Computed values

A neutral Ni monovacancy (VNi) in orthorhombic CrGeNi [Cmcm] (24 atoms per supercell) was studied in r2SCAN meta-GGA, where its electronic density of states near the Fermi level (within about 0.4 eV) equals 0.471 states/eV per atom, its net μ_spin per cell equals 0.002 μB and its largest on-site spin moment equals 3.147 μB.